Simulation summary

| compound | space group | functional | remark | result |
|---|---|---|---|---|
| SnHgAg$_{2}$F$_{8}$ | P2/m | r²SCAN shifted to the HSE06 gap | - | refractive index in the long-wavelength limit 1.61; optical dielectric constant 2.59; n at 589 nm 1.64; long-wavelength Δn 0.107; double refraction for 589 nm light 0.133; optical absorption edge at 1 μm⁻¹ (direct transitions only) 3.05 eV |
| MoTa$_{2}$K$_{3}$O$_{9}$ | C2/m | r²SCAN+U | - | n(K 3p) per atom summed over filled states 5.9; K 3p-band center vs. VBM (occupied states) -12.32 eV; n(Ta 5d) per atom summed over filled states 2.3; Ta 5d-band center vs. VBM (occupied states) -4.78 eV; n(Mo 4d) per atom summed over filled states 3.5; Mo 4d-band center vs. VBM (occupied states) -4.77 eV |
| NiSbP$_{2}$O$_{8}$ | P2$_{1}$/m | DFT-HSE06 | - | calculated E$_{g}$ (direct) 1.10 eV |
| Sc3Pd4Ge2Si2 | Immm | DFT-r2SCAN | - | unscreened free-carrier plasma energy ħω_p 3.04 eV; lowest unscreened intraband plasma energy over electric-field directions 2.41 eV; lowest volume plasmon energy E$_{p}$ 16.97 eV; solar-weighted absorptance of an optically thick sample 50 %; T$_{vis}$ of a 10 nm film 24 %; width of the photon-energy range with hyperbolic dispersion 0.00 eV |
| Rh2PdSn4 | C2/m | DFT-r2SCAN | metallic, and in good metals electrons carry most of the heat | ratio of bulk modulus to shear modulus 2.43; longitudinal wave velocity 4.16 km s⁻¹; speed of sound (transverse waves) 2.14 km s⁻¹; average elastic wave velocity v$_{m}$ 2.40 km s⁻¹; Θ$_{D}$ 262 K; theoretical minimum κ$_{L}$ 0.63 W/m·K |
| TcTlKF$_{6}$ | P$\bar{3}$1c | DFT-r2SCAN | - | heat of formation -2.56 eV atom⁻¹ |
| Sn$_{5}$Li$_{13}$ | P$\bar{3}$m1 | DFT-r2SCAN | - | mean Bader effective charge Q$_{B}$ of Li 0.85 e; mean Bader effective charge Q$_{B}$ of Sn -2.21 e |
| RhV | Cmmm | DFT-r2SCAN | - | imaginary part of the interband dielectric function at 0.5 eV 31; imaginary part of the interband dielectric function at 0.75 eV 46; imaginary part of the interband dielectric function at 1 eV 56; imaginary part of the interband dielectric function at 1.25 eV 47; imaginary part of the interband dielectric function at 1.5 eV 45; imaginary part of the interband dielectric function at 2 eV 39 |
| Rh$_{4}$FeTiMg$_{2}$ | P4/mmm | DFT-r2SCAN | - | magnetic moment per atom 0.53 μ_B/atom |
| WNa$_{2}$S$_{4}$ | I$\bar{4}$2m | r²SCAN+rVV10 shifted to the HSE06 gap | - | RI at 589 nm (polarization ⊥ c) 2.68; refractive index for 589 nm light polarised parallel to the c-axis 2.73 |
| C$_{20}$H$_{11}$F$_{2}$NO$_{2}$ | P$\bar{1}$ | r²SCAN+rVV10 | - | heat of formation -0.17 eV atom⁻¹ |
| Pd$_{2}$MgCa | P4/mmm | DFT-r2SCAN | - | volume-normalised absorption cross-section of a small spherical particle in water over 400–700 nm 36 μm²/μm³; volume-normalised absorption cross-section of a small spherical particle in water over 700–1350 nm 4.6 μm²/μm³ |